crystal & case & method & remark & total electron-impact ionization cross section at 200 eV [Å²] & total electron-impact ionization cross section at 500 eV [Å²] & total electron-impact ionization cross section at 1000 eV [Å²] \\
\hline
gaseous C5F10O & name: perfluoro(3-methyl-2-butanone) & binary-encounter-Bethe (BEB) theory on G0W0 levels//ωB97X-D3(BJ) & not checked against measurements & 18.2 & 12.2 & 7.79 \\
gaseous BF3(NHMe2) & name: (dimethylamine)trifluoroboron & binary-encounter-Bethe (BEB) theory on G0W0 levels//ωB97X-D3(BJ) & not checked against measurements & 11.1 & 7.01 & 4.38 \\
gaseous SiH2(OH)2 & name: dihydroxysilane & binary-encounter-Bethe (BEB) theory on G0W0 levels//ωB97X-D3(BJ) & not checked against measurements & 6.09 & 3.68 & 2.26 \\
gaseous TiHF3 & name: trifluorohydridotitanium & binary-encounter-Bethe (BEB) theory on G0W0 levels//ωB97X-D3(BJ) & not checked against measurements & 6.45 & 4.26 & 2.71 \\
gaseous MoHF5 & name: pentafluorohydridomolybdenum & binary-encounter-Bethe (BEB) theory on G0W0 levels//ωB97X-D3(BJ) & not checked against measurements & 9.52 & 6.33 & 4.04 \\
gaseous CO & name: carbon monoxide & binary-encounter-Bethe (BEB) theory on G0W0 levels//ωB97X-D3(BJ) & not checked against measurements & 2.39 & 1.51 & 0.940 \\